| crystal | case | theory | remark | result |
|---|---|---|---|---|
| 2H-aluminium nitride | pair made of gallium at the aluminum position and lithium at the aluminum position, charge -1, spin 1/2, about Cs symmetry, nucleus: N with 2 Al at 1.88 Å, 1 Ga at 1.93 Å and 1 Li at 2.36 Å, with the most spin | r2SCAN on HSE06 geometries | - | e²Qq/h (¹⁴N) 4.51 MHz; Voronoi spin population of the atom 0.686 electrons |
| α-gallium mononitride | rhenium at the gallium position, charge +3, spin 1/2, about Cs symmetry, nucleus: N with 1 Re at 1.86 Å and 3 Ga at 2.06 to 2.14 Å, 1.86 Å from the atom with the most spin | HSE06 | the sign means little, as η is near 1 | e²Qq/h (¹⁴N) -0.53 MHz; electric field gradient asymmetry parameter 0.93 |